DFT results

| crystal | symmetry | system | functional | result |
|---|---|---|---|---|
| SnPt4S7Se3 | P3m1 | Al substituting for Pt (site 3 of 4), 1 in 12 | r2SCAN+D3(BJ) | lattice parameter a 3.614 Å; lattice constant c 26.51 Å; ⟨d⟩ from the doped site to its 6 NNs 2.429 Å; atomic volume change ΔΩ/Ω0 -0.474 % |
| Cu3AsSe4 | I-42m | Na substituting for Cu (site 2 of 2), 1 in 15 | DFT (r2SCAN) | lattice parameter a 5.584 Å; lattice constant c 11.22 Å; ⟨d⟩ from the doped site to its 4 NNs 2.707 Å; atomic volume change ΔΩ/Ω0 2.123 % |
| TiCuAl4 | I4/mmm | iron-on-copper substitution (Fe_Cu), 1-in-4 replacement | DFT (PBEsol) | lattice parameter a 6.333 Å; lattice constant c 5.420 Å; ⟨d⟩ from the doped site to its 10 NNs 2.601 Å; atomic volume change ΔΩ/Ω0 -0.636 % |
| Nb2GaN | P63/mmc | zinc-on-gallium substitution (Zn_Ga), Zn doping level: 12.5% | DFT (PBEsol) | lattice parameter a 3.116 Å; lattice constant c 13.25 Å; ⟨d⟩ from the doped site to its 12 NNs 2.962 Å; atomic volume change ΔΩ/Ω0 -0.075 % |